{"compound": "olivine InLiGeO4", "method": "DFT (r2SCAN)", "hole mass (along b) [m_e]": 0.96, "hole mass (along c) [m_e]": 6.2, "hole mass (along a) [m_e]": 30}